First-principles data

Task: estimate the rVV10 result for InBNP [P-6m2] (remark: without LO-TO splitting).
Answer: top optical phonon 718 cm-1

Q: What does PBEsol give for cubic TiO₂ [Fm3̄m]?
A: The mean electron mass is 0.66 m_e.
Experimentally, TiO2 (anatase, I41/amd) has an electron mass of 1 m_e (single crystal).

Task: estimate the SevenNet-l3i5+D3(BJ) (machine-learned potential) result for Mo₄SSe₇ [P3m1] (under biaxial strain of -1.6% in the (0001) plane).
Answer: volume 19.2 Å³/atom

Q: What does MACE-MPA-0 (machine-learned potential) give for WSiC₂ [P3m1]?
A: The energy of formation is 0.09 eV/atom.